DFT results

Formula	Case	Method	Remark	⁶⁷Zn quadrupole coupling constant (C_Q) [MHz]
amorphous InGaZnO4 quenched at 3 K/ps	Zn atom (bonded to 4 O; 3.16 Å from the defect) at an O vacancy (charge 0; the missing O was bonded to 2 In and 1 Ga; nearest metals Ga at 1.5 Å, In at 1.8 Å, In at 2.4 Å, Zn at 3.2 Å and Zn at 3.2 Å)	HSE06 on r2SCAN geometries	such values missed their lab check; a learned potential made the glass	20.7